| crystal | space group | case | method | remark | work function minus that of the bare surface [eV] |
|---|---|---|---|---|---|
| Al | Fm-3m | solute Cu on the (111) surface, unreconstructed, with the B step (close-packed, with a triangular microfacet), on the vicinal (332) surface with terraces 13.1 Å wide, one Cu per 8.5 Å of step, with Cu in place of a top-layer Al atom in the terrace's middle | GGA-PBEsol | converged only to about 0.04 eV | 0.00 |